Calculated properties

ullmannite-type PdSbS [P213], r2SCAN structure by GGA-PBEsol → ρλ at constant λ 30.0 ×10⁻¹⁶ Ω m²
YCu4In [F-43m], r²SCAN geometry by r²SCAN (remark: its Fermi surface is small, so slight doping could change this greatly) → ρλ at constant λ 256 ×10⁻¹⁶ Ω m²
YPt2B [P6222], r²SCAN geometry by r²SCAN → ρ₀λ product along a (constant mean free path approximation) 81.4 ×10⁻¹⁶ Ω m², (ρ₀λ)_c, constant mean free path 44.5 ×10⁻¹⁶ Ω m², ρ0λ from the directionally averaged conductivity in the constant-mean-free-path approximation 63.8 ×10⁻¹⁶ Ω m²
C49 hafnium digermanide, r²SCAN meta-GGA geometry, axes labelled b, a, c from longest to shortest by HSE → ρ₀λ product along a (constant mean free path approximation) 19.1 ×10⁻¹⁶ Ω m², ρ₀λ product along b (constant mean free path approximation) 47.0 ×10⁻¹⁶ Ω m², (ρ₀λ)_c, constant mean free path 16.6 ×10⁻¹⁶ Ω m², ρ0λ from the directionally averaged conductivity in the constant-mean-free-path approximation 22.4 ×10⁻¹⁶ Ω m²